Crystal	Symmetry	System	Method	Remark	Result
monoclinic HfO₂	P2₁/c, No. 14	vanadium substitutional on Hf, charge -1, spin 1, about C1 symmetry, nucleus: O with 3 Hf at 2.12 to 2.21 Å and 1 V at 2.18 Å, 2.18 Å from the atom with the most spin	r²SCAN on HSE06 geometries	-	C_Q(¹⁷O) -0.97 MHz; atomic spin population (Voronoi partitioning) 0.015 electrons
SiO2 on Si(001)	-	added F atom (bonded to 2 Si at 1.68 to 1.77 Å with an angle of 167°; 0.3 Å into the amorphous SiO2 from the interface) at a regular Si-Si bond with added F (charge +1; 0.2 Å into the amorphous SiO2 from the interface) in a stack	PBEsol ΔSCF on HSE06 geometries	atoms' shifts narrowly missed their lab check; one small model of the interface	F 1s BE (vs. Si VBM, calibrated to one measured peak) 688.90 eV